First-principles data

r²SCAN+rVV10 predicts that a free-standing Hf0.5Zr0.5O2 slab (parent phase: antipolar orthorhombic Pbca, orientation: (100), cation layers: 6) (cations ordered in alternating Hf and Zr planes, 2 H2O added to each face of the 27 Å² surface cell, Miller indices for a 10.0 × 5.2 × 5.1 Å cell) (remark: this method missed its lab check; the bare film is only metastable) has an energy change from the bare film (per H2O taken up, negative if favorable) of -1.924 eV.